AuGaSe<sub>2</sub> in Cc; r²SCAN+rVV10; EFG V<sub>zz</sub> (Ga): 3.25 ×10²¹ V/m²; EFG asymmetry (Ga): 0.91; Ga quadrupolar coupling constant C<sub>Q</sub> (absolute value): 13.5 MHz; highest ν<sub>NQR</sub>(Ga): 7.60 MHz
In<sub>3</sub>Sr<sub>2</sub>Zn in Pmm2; r2SCAN; lightness (L*): 81; redness (a*): 6; b* value: 16; C* (CIELAB color): 17
Nb2RuIr in P4/mmm; r2SCAN; mean atoms-in-molecules (AIM) charge on Nb: 1.18 e; mean atoms-in-molecules (AIM) charge on Ru: -0.84 e; mean atoms-in-molecules (AIM) charge on Ir: -1.53 e
PdY in Pnma; r2SCAN; atomic volume: 22.2 Å3/atom
C<sub>12</sub>H<sub>8</sub>ClNO<sub>2</sub>S<sub>2</sub> in P-1; r²SCAN+rVV10; Cl quadrupolar coupling constant C<sub>Q</sub> (absolute value): 67.8 MHz; highest ν<sub>NQR</sub>(Cl): 34.0 MHz
SrMoON2 in P1; GW (G0W0 from r²SCAN); calculated E<sub>g</sub>^dir: 1.84 eV; renormalisation factor Z at the valence-band maximum: 0.73; Z<sub>CBM</sub>: 0.75; bandgap calculated with spin–orbit coupling (SOC): 1.83 eV; calculated lowest direct energy gap with spin–orbit effects: 1.83 eV
AgGa<sub>2</sub>ITe<sub>3</sub> in Cm; r²SCAN+rVV10; calculated lowest direct energy gap with spin–orbit effects: 0.76 eV
N<sub>2</sub>Nd<sub>4</sub>Te<sub>3</sub> in Pnma; r²SCAN+rVV10; electron mass parallel to the a-axis: 0.78 mₑ; effective mass of electrons along the crystallographic b axis: 0.96 mₑ; c-axis electron effective mass: 1.1 mₑ
AsGeSb<sub>2</sub>Y<sub>4</sub> in P2/m; r²SCAN+rVV10; band center ε_5s − E<sub>F</sub> of occupied Sb states: -8.66 eV; Sb 5p electron count per atom (filled states): 3.8; band center ε_5p − E<sub>F</sub> of occupied Sb states: -1.74 eV; As 4s electron count per atom (filled states): 1.5; band center ε_4s − E<sub>F</sub> of occupied As states: -10.20 eV; As 4p electron count per atom (filled states): 4.0
Cs<sub>2</sub>NbS<sub>2</sub>Te in C2/m; r²SCAN+rVV10; nearest-neighbour bond length d(Nb–S): 2.27 angstrom; nearest-neighbour bond length d(Nb–Te): 2.63 angstrom; nearest-neighbour bond length d(Cs–S): 3.49 angstrom
C5H3N3 in P212121; r²SCAN+rVV10; ΔE<sub>hull</sub>: 335 meV atom⁻¹; cohesive energy per atom: 5.27 eV/atom; density ρ: 1.50 g/cc
BaGe<sub>2</sub>Rh in Cmcm; r2SCAN; width of the photon-energy range with hyperbolic dispersion: 0.00 eV; absorptive part ε<sub>2</sub> of the interband dielectric function averaged from 800 to 2500 nm: 30